Computed values

rhombohedral Cd2SSe in R3m, R3m-ordered, unlike-pair fraction 38%
functional: Stillinger-Weber (force field)
total energy minus that of the R3m configuration in which 25% of pairs are unlike: 0.001 meV/atom